Calculated properties

Formula; Symmetry; Functional; Average DOS within approximately ±0.2 eV of the Fermi level [states/eV per atom]; Mean Fermi velocity ⟨v_F⟩ [10⁵ m/s]
yttrium diboride; I4/mmm; DFT-PBEsol; 0.565; 5.352